DFT results

4H-carborundum (space group P6_3mc), P_Si-O_i associate, lowest-energy structure taken separately for each charge / DD-r2SCAN (remark: not checked against measurements) / min eig(Pij), elastic dipole tensor, q = +1, EF − E_VBM = 0 (positive for expansion): 0.6 eV / elastic dipole tensor, middle principal component, q = +1, EF at VBM, positive if the defect expands the lattice: 5.9 eV / largest principal value of the elastic dipole tensor in charge state +1 with the Fermi level at the VBM (positive for lattice expansion): 24.7 eV